Computed values

Calculations on the gas-phase dissociative ionization e⁻ + TiCl3(hmds) → TiCl3 + hmds⁺ (rearranged) + 2 e⁻ (hmds: bis(trimethylsilyl)amido) with r2SCAN-D4//ωB97X-D3(BJ) (remark: not checked against measurements) yield a thermochemical threshold at 0 K of 9.56 eV. With CCSD(T)//ωB97X-D3(BJ), we obtain for the gas-phase dissociative electron attachment e⁻ + ZnCl2(NCMe) → ZnCl2⁻ + MeCN (NCMe: acetonitrile) (remark: not checked against measurements) a thermochemical threshold at 0 K of -0.36 eV. With CCSD(T)//ωB97X-D3(BJ), we obtain for the gas-phase dissociative ionization e⁻ + BMe3(SMe2) → BMe3⁺ + Me2S + 2 e⁻ (remark: not checked against measurements) a thermochemical threshold at 0 K of 10.28 eV. Calculations on the gas-phase dissociative ionization e⁻ + GaCl3(NHMe2) → GaCl2(NHMe2) + Cl⁺ + 2 e⁻ with CCSD(T)//ωB97X-D3(BJ) (remark: not checked against measurements) yield a thermochemical threshold at 0 K of 17.49 eV. With r2SCAN-D4//ωB97X-D3(BJ), we obtain for the gas-phase dissociative electron attachment e⁻ + CoCp(SMe2) → CoCp⁻ + Me2S (remark: not checked against measurements; a structure keeps a stray imaginary mode) a thermochemical threshold at 0 K of 0.72 eV. Calculations on the gas-phase ion-pair formation e⁻ + Mo(acac)3 → Mo(acac)2⁺ + acac⁻ + e⁻ (acac: acetylacetonato) with ωB97M-V//ωB97X-D3(BJ) (remark: not checked against measurements) yield a thermochemical threshold at 0 K of 7.30 eV. With B2GP-PLYP-D3(BJ)//ωB97X-D3(BJ), we obtain for the gas-phase dissociative ionization e⁻ + Se(NH2)(NEt2) → Se(NEt2) + NH2⁺ + 2 e⁻ (remark: not checked against measurements) a thermochemical threshold at 0 K of 13.17 eV. With CCSD(T)//ωB97X-D3(BJ), we obtain for the gas-phase dissociative ionization e⁻ + GeMe3(O2CH) → GeMe2(O2CH) + CH3⁺ + 2 e⁻ (remark: not checked against measurements) a thermochemical threshold at 0 K of 13.35 eV. With B2GP-PLYP-D3(BJ)//ωB97X-D3(BJ), we obtain for the gas-phase dissociative ionization e⁻ + BMe2(NC4H8) → BMe(NC4H8)⁺ + CH3 + 2 e⁻ (ligand: pyrrolidino) (remark: not checked against measurements) a thermochemical threshold at 0 K of 9.72 eV. Calculations on the gas-phase dissociative electron attachment e⁻ + SnMe3(O2CH) → SnMe3⁻ + O2CH with CCSD(T)//ωB97X-D3(BJ) (remark: not checked against measurements) yield a thermochemical threshold at 0 K of 2.82 eV. Calculations on the gas-phase ion-pair formation e⁻ + Mo(C2Me2)(CO)5 → Mo(C2Me2)(CO)4⁻ + CO⁺ + e⁻ (C2Me2: 2-butyne) with B2GP-PLYP-D3(BJ)//ωB97X-D3(BJ) (remark: not checked against measurements) yield a thermochemical threshold at 0 K of 14.28 eV. Calculations on CoF(CO)$_{2}$⁻ formation through loss of neutral CO in DEA to gaseous CoF(CO)$_{3}$ with CCSD(T)//ωB97X-D3(BJ) (remark: not checked against measurements; some of this molecule's thresholds have a large triples correction; a ground state's spin is unsure) yield a thermochemical threshold at 0 K of -0.90 eV. With CCSD(T)//ωB97X-D3(BJ), we obtain for the gas-phase ion-pair formation e⁻ + HfI(NMe2) → HfI⁻ + NMe2⁺ (rearranged) + e⁻ (remark: not checked against measurements) a thermochemical threshold at 0 K of 9.17 eV. With ωB97M-V//ωB97X-D3(BJ), we obtain for the gas-phase dissociative ionization e⁻ + SnCl3(hfac) → SnCl2(hfac)⁺ + Cl + 2 e⁻ (hfac: hexafluoroacetylacetonato) (remark: not checked against measurements) a thermochemical threshold at 0 K of 10.92 eV. With B2GP-PLYP-D3(BJ)//ωB97X-D3(BJ), we obtain for the gas-phase dissociative ionization e⁻ + Hf(OMe)4(SMe2) → Hf(OMe)3(SMe2) + OCH3⁺ (rearranged) + 2 e⁻ (remark: not checked against measurements) a thermochemical threshold at 0 K of 12.36 eV. Calculations on the gas-phase dissociative electron attachment e⁻ + CoFCl(tmeda) → CoF(tmeda)⁻ (as loosely held pieces) + Cl (tmeda: tetramethylethylenediamine) with r2SCAN-D4//ωB97X-D3(BJ) (remark: not checked against measurements) yield a thermochemical threshold at 0 K of 4.73 eV. With PBE0-D3(BJ)//ωB97X-D3(BJ), we obtain for dissociative ionization of isolated Mg(OH)(Me-amd) by electron impact, forming Mg(OH) plus Me-amd⁺ in a rearranged structure and 2 electrons (Me-amd: N,N'-dimethylacetamidinato) (remark: not checked against measurements) a thermochemical threshold at 0 K of 12.32 eV. With CCSD(T)//ωB97X-D3(BJ), we obtain for the gas-phase dissociative ionization e⁻ + MoMeCl5 → MoMeCl4⁺ (rearranged) + Cl + 2 e⁻ (remark: not checked against measurements; some of this molecule's thresholds have a large triples correction) a thermochemical threshold at 0 K of 9.56 eV. Calculations on the DEA fragmentation e⁻ + Sb(tBu)Cl$_{2}$ → tBu⁻ + SbCl$_{2}$ in the gas phase with ωB97M-V//ωB97X-D3(BJ) (remark: not checked against measurements) yield a thermochemical threshold at 0 K of 2.38 eV. Calculations on the gas-phase dissociative ionization e⁻ + CuCp(CO) → Cu(CO) + Cp⁺ + 2 e⁻ with CCSD(T)//ωB97X-D3(BJ) (remark: not checked against measurements) yield a thermochemical threshold at 0 K of 12.70 eV. With B2GP-PLYP-D3(BJ)//ωB97X-D3(BJ), we obtain for the gas-phase dissociative ionization e⁻ + Pt(CO)3(PMe3) → Pt(CO)3 + PMe3⁺ + 2 e⁻ (remark: not checked against measurements) a thermochemical threshold at 0 K of 9.13 eV. With ωB97M-V//ωB97X-D3(BJ), we obtain for the gas-phase dissociative ionization e⁻ + Ge(NH2)(dmamp) → Ge(dmamp)⁺ + NH2 + 2 e⁻ (dmamp: 1-dimethylamino-2-methyl-2-propoxo) (remark: not checked against measurements) a thermochemical threshold at 0 K of 8.64 eV. With CCSD(T)//ωB97X-D3(BJ), we obtain for the gas-phase dissociative ionization e⁻ + SiCl2(OtBu) → SiCl(OtBu) + Cl⁺ + 2 e⁻ (remark: not checked against measurements) a thermochemical threshold at 0 K of 15.59 eV. Calculations on the gas-phase dissociative electron attachment e⁻ + PdCpH → PdH + Cp⁻ with CCSD(T)//ωB97X-D3(BJ) (remark: not checked against measurements) yield a thermochemical threshold at 0 K of 0.42 eV.